Calculated properties

Compound & Symmetry & Functional & Result \\
\hline
AlIn3Sb3As & R3m & MACE-MPA-0 (machine-learned potential) & atomic volume 32.8 Å³/atom \\
RuIrCo & P3m1 & DFT (LDA) & a 2.629 angstrom; lattice constant c 6.265 angstrom \\